WMoO6 (space group C2/m) by DFT-PBE -> ΔEf -2.01 eV atom⁻¹
PbSn3O8 (space group Cmmm) by DFT-PBE -> softest optical mode frequency at q = 0 (negative if unstable) 87.88 cm^-1
Ge3Si (space group P-6m2), +2% uniaxial strain along [0001], other dimensions held by PET-OMAD-S (machine-learned potential) -> softest optical mode frequency at q = 0 (negative if unstable) 52.60 cm^-1
ordered Ga0.75Al0.25As0.25Sb0.75 (space group R3m), +3% (0001) biaxial strain, out-of-plane dimension fixed by PET-MAD-S 1.6+D3(BJ) (machine-learned potential) -> energy difference ΔE with respect to the unstrained lattice 20.17 meV/atom, avg. in-plane stress (+ = tension) 3.729 GPa
FePt2Ni (space group P4/mmm), +3% biaxial strain in the (110) plane, other dimensions held by DFT-PBEsol -> mean nearest-neighbour (NN) spacing 2.691 Å, smallest first-neighbour distance of platinum 2.691 Å, maximum distance from Pt to its first-shell neighbors 2.775 Å
LaLuO3 (space group P3m1), biaxial ε∥ = -1.6%, (0001) plane by MACE-MPA-0 (machine-learned potential) -> softest optical mode frequency at q = 0 (negative if unstable) 82.73 cm^-1
stannite Cu2HgSnSe4 by mBJ -> calculated E_gap 0.00 eV [expt.: band gap = 0.17 eV (tetragonal)]
Li4OS (space group P-43m) by DFT-PBE (remark: without LO-TO splitting) -> highest-frequency Γ mode without LO–TO splitting 697 cm^-1